Crystal, System, Method, Remark, Result
bare monoclinic HfO2(001), "C atom (bonded to 3 H and Si; one of 3 alike) of intact adsorbed SiMe3(NMe2), coverage 0.95 per nm²", r2SCAN+rVV10, "the surface is metastable, as it has a lower form; a bond of the surface opens", shortest C–H bond length 1.09 Å; largest bond length d(C–H) 1.10 Å; bonded C–Si distance 1.87 Å; height h above the top non-H atom of the adsorbate-free slab 2.3 Å
low quartz (silica), "C-F pair (C_Si–F_O), spin-polarized, total moment 0 μB at charge state +1 and 1 μB at charge state 0, not the lowest-energy structure but a metastable one at charge state +1", DD-r2SCAN, "it has rearranged away from the named sites; such barriers missed their lab check, and real ones can be far lower", "ΔE_b for hole capture, q = 0 (classical, from potential energy curves along the configuration coordinate) 1.82 eV; Marcus activation energy for hole capture by the defect in charge state 0 1.67 eV"